Calculated properties

O diffusion along the Ir(111)/Ti-terminated TiN(111) coincidence interface, coincidence-site match of 16:13 surface cells, θ = 13.9°, TiN strain 0.8%, 0.8% by r²SCAN (remark: this method missed its lab check; an idealized interface) → O interstitial migration barrier along [-101] 1.67 eV, O interstitial migration barrier along [1-21] 1.67 eV
SiO2 on polar-face GaN, O vacancy (charge 0; 1.7 Å into the amorphous SiO2 from the interface at the N face (000-1) of GaN; nearest its centre are Ga at 1.3 Å, Si at 1.4 Å and O at 2.4 Å) in a stack by PBEsol on HSE06 geometries (remark: atoms' shifts narrowly missed their lab check; one small model of the interface) → defect-induced Ga 2p core-level binding-energy shift without final-state effects, for an individual atom 1.3 Å from the defect centre 0.41 eV, defect-induced Si 2p core-level binding-energy shift without final-state effects, for an individual atom 1.4 Å from the defect centre 0.38 eV, defect-induced O 1s core-level binding-energy shift without final-state effects, for an individual atom 2.4 Å from the defect centre 0.16 eV, initial-state O 1s binding-energy shift caused by the defect (one atom 2.6 Å from the defect's centre, the 4th highest in value of 4 sorts there) -0.11 eV, initial-state O 1s core-electron binding energy shift (ΔCEBE) induced by the defect on one atom lying 2.6 Å from its centre, the 3rd of 4 classes at that radius from highest to lowest value -0.05 eV, initial-state contribution to the defect-induced O 1s binding-energy shift ΔEB of an individual atom 2.6 Å from the defect center (algebraically 2nd highest of 4 distinct shifts at that distance) 0.13 eV
Ru(acac)3(ads) → Ru(CH3C(O)CHC(CH2)O)(acac)2(ads) + H(ads) on C2H5-precovered Ru(0001) (3.1 C2H5/nm²), 1.59 nm² cell, acac: acetylacetonate by optB88-vdW//rev-vdW-DF2 (remark: the same calculation in rev-vdW-DF2 missed its lab check on clean surfaces' barriers) → activation energy from the adsorbed reactant 0.53 eV, ΔEa,app (covered − clean), with gas-phase reference states 0.54 eV
bare TiN(100), C atom (bonded to O and Ru, and to Ti of the surface; one of 2 alike) of intact adsorbed RuCpEt(CO)2, coverage 0.86 per nm² by PBEsol ΔSCF on r2SCAN+rVV10 geometries (remark: its lab check passed, but had no case like this) → binding energy of the C 1s photoemission line (zero at the Fermi level, calibrated using one measured line) 285.51 eV